{"formula": "amorphous SiO2 with 4.1×10¹⁴ OH/cm²", "case": "reaction O-[C3H9Si]* + AlHMe2 → O-AlHMe* + [C3H9Si]Me (AlHMe2 = hydridodimethylaluminium) at a full inhibitor layer of (dimethylamino)trimethylsilane (bound by SiMe3(NMe2) + H* → SiC3H9* + C2H7N; 2.8 per nm²), less one molecule per cell,, surface cell area 1.45 nm²", "xc": "r2SCAN+rVV10", "remark": "one patch of a glass that a learned potential made; the slab has a lower form", "reacting Si-C distance at the transition state [Å]": 2.54, "reacting Al-O distance at the transition state [Å]": 1.82, "reacting Si-O distance at the transition state [Å]": 2.00, "reacting Al-C distance at the transition state [Å]": 2.01}
{"formula": "amorphous Al2O3 with 7.2×10¹⁴ OH/cm²", "case": "reaction O-[C3H9Si]* + ZnEt2 → O-ZnEt* + [C3H9Si]Et (ZnEt2 = diethylzinc) at a full inhibitor layer of (dimethylamino)trimethylsilane (bound by SiMe3(NMe2) + H* → SiC3H9* + C2H7N; 2.7 per nm²), less one molecule per cell,, surface cell area 1.11 nm²", "xc": "r2SCAN+rVV10", "remark": "one patch of a glass that a learned potential made; the slab has a lower form", "reacting Si-C distance at the transition state [Å]": 2.29, "reacting Zn-O distance at the transition state [Å]": 1.94, "reacting Si-O distance at the transition state [Å]": 1.82, "reacting Zn-C distance at the transition state [Å]": 2.14}